DFT results

Q: What does DFT-r2SCAN give for Pt4NiCu5 (space group P4/mmm)?
A: The a-axis length is 2.748 Å, the cell length c is 17.23 Å, the ρ is 14.76 g/cc, the mean distance to the closest neighbouring atom is 2.578 Å, the shortest Cu nearest-neighbour distance is 2.449 Å and the longest center-to-vertex distance in the Cu coordination polyhedron is 2.980 Å.

Q: What does DFT-PBEsol give for Nb₅Se₄ (space group I4/m, no. 87) (+1.5% uniaxial deformation along [100])?
A: The mean density of states in a window of roughly ±0.2 eV centred on EF is 0.528 states/eV per atom, the energy difference ΔE with respect to the unstrained lattice is 1.122 meV atom⁻¹ and the applied uniaxial stress (σ > 0 for tension) is 1.419 GPa.

Q: What does evGW0@PBEsol give for ZrMoWO₈ (space group Cm, no. 8) (+0.75% uniaxial deformation along [010])?
A: The calculated Eg^dir is 5.000 eV.

Q: What does DFT-PBEsol give for MnZnF₄ (space group P2₁2₁2, no. 18)?
A: The largest atomic spin magnetic moment is 4.331 μB and the energy difference ΔE with respect to the Pnc2 ordered configuration is 1.586 meV atom⁻¹.